At the DFT-PBEsol level, neutral interstitial As in monoclinic Ga2AlN2As [No. 6] (24-atom cell, chemical potentials of the pure elements) shows a formation enthalpy of 4.30 eV.
At the WC level, the neutral Cl vacancy in trigonal TlGeVCl6 [No. 149] (27-atom cell, chemical potentials of the pure elements) (remark: doubtful: it includes the strain energy of another functional's geometry) shows a formation enthalpy of 2.43 eV.
At the DFT-r2SCAN level, a neutral Zn-on-Hf antisite defect (next to 3 Hf, 1 Sc and 12 Zn) in trigonal ScHf3Zn8 [No. 156] (36-atom cell, chemical potentials of the pure elements) shows a formation enthalpy of 0.38 eV.
At the BLYP level, the neutral Ta vacancy in tetragonal Hf2TaGe2 [No. 127] (30-atom cell, chemical potentials of the pure elements) (remark: doubtful: it includes the strain energy of another functional's geometry) shows a formation enthalpy of 1.52 eV.
According to SG4, the neutral Mo vacancy (14-fold site) in monoclinic Ti2TaMo6 [No. 12] (27-atom cell, chemical potentials of the pure elements) (remark: doubtful: it includes the strain energy of another functional's geometry) has a formation enthalpy of 3.90 eV.
At the SevenNet-0 (machine-learned potential) level, a neutral Ga vacancy (site 4 of 4) in In3Ga4As7 [P1] (28-atom cell, from the pure elements) shows a formation enthalpy of 1.89 eV.
According to DFT-r2SCAN, the neutral Hf vacancy (next to 12 Fe, 1 Hf and 3 V) in rhombohedral Hf3VFe8 [No. 160] (36-atom cell, chemical potentials of the pure elements) (remark: doubtful) has a formation enthalpy of 3.49 eV.
At the DFT-PBEsol level, a neutral Hf vacancy in ScHf2Pt9 [P4/mmm] (24-atom cell, from the pure elements) shows a formation enthalpy of 5.61 eV.
At the DFT-PBEsol level, neutral interstitial Al in tetragonal Ba4ZnAl [No. 123] (24-atom cell, chemical potentials of the pure elements) shows a formation enthalpy of 0.46 eV.
At the OFR2 level, a neutral He interstitial in cubic Sr3CaO4 [No. 221] (32-atom cell, chemical potentials of the pure elements) (remark: doubtful: it includes the strain energy of another functional's geometry) shows a formation enthalpy of 1.17 eV.
At the DFT-r2SCAN level, a neutral Al-on-Cu antisite (next to 3 Al and 9 Cu) in Ag3Cu2Al3 [P3m1] (32-atom cell, from the pure elements) shows a formation enthalpy of -0.22 eV.
At the PET-MAD-S 1.6 (machine-learned potential) level, the neutral Al vacancy in hexagonal CaPt3Al2 [No. 191] (36-atom cell, chemical potentials of the pure elements) shows a formation enthalpy of 2.36 eV.
According to PET-MAD-S 1.6 (machine-learned potential), the neutral W vacancy (next to 8 Ti and 6 W) in orthorhombic TiW [No. 59] (32-atom simulation cell, Ti-rich chemical potentials) has a formation enthalpy of 4.69 eV.
At the DFT-PBEsol level, the neutral P vacancy (site 1 of 2) in trigonal In2PSb [No. 164] (36-atom cell, chemical potentials of the pure elements) (remark: doubtful) shows a formation enthalpy of 0.67 eV.
At the AM05 level, the neutral F vacancy in monoclinic CsSnF2Br [No. 8] (35-atom cell, chemical potentials of the pure elements) (remark: doubtful: it includes the strain energy of another functional's geometry) shows a formation enthalpy of 4.78 eV.
At the DFT-r2SCAN level, the neutral Ga vacancy (site 2 of 4) in trigonal Ga4Al2P5As [No. 156] (36-atom cell, chemical potentials of the pure elements) shows a formation enthalpy of 4.79 eV.
At the MACE-MPA-0 (machine-learned potential) level, the neutral Nb vacancy in tetragonal Zr2NbCN2 [No. 139] (30-atom cell, chemical potentials of the pure elements) shows a formation enthalpy of 3.68 eV.
According to DFT-HSE06, a neutral Ba vacancy (20-fold site) in Ba3Rh7B2 [C2/m] (36-atom cell, from the pure elements) (remark: doubtful: it includes the strain energy of another functional's geometry) has a formation enthalpy of 2.48 eV.
According to SevenNet-l3i5 (machine-learned potential), a neutral V vacancy in V2CrMn [Fm-3m] (32-atom cell, from the pure elements) has a formation enthalpy of 2.54 eV.
At the HSE06+D3(BJ) level, the neutral Se vacancy in monoclinic CdHg2S2Se [No. 5] (24-atom cell, chemical potentials of the pure elements) (remark: doubtful: it includes the strain energy of another functional's geometry) shows a formation enthalpy of 1.56 eV.
According to DFT-HSE06, a neutral Hg-on-Al antisite defect in orthorhombic KHg2AlS4 [No. 23] (32-atom cell, chemical potentials of the pure elements) (remark: doubtful: it includes the strain energy of another functional's geometry) has a formation enthalpy of 4.64 eV.
According to DFT-PBEsol, the neutral P vacancy (site 2 of 2) in triclinic In6NP2As3 [No. 1] (24-atom cell, chemical potentials of the pure elements) has a formation enthalpy of 2.00 eV.
According to DFT-HSE06, a neutral Ta-on-Sn antisite in Ta2Fe3Sn [P63/mmc] (36-atom cell, from the pure elements) (remark: doubtful: it includes the strain energy of another functional's geometry) has a formation enthalpy of 0.44 eV.
According to DFT-PBEsol, a neutral Si-on-Ga antisite defect in cubic PtGaSi [No. 216] (48-atom cell, chemical potentials of the pure elements) has a formation enthalpy of -0.20 eV.